Simulation summary

PBE gives Ga₂AlAs₃ (space group Imm2, No. 44) a formation energy of -0.39 eV atom⁻¹.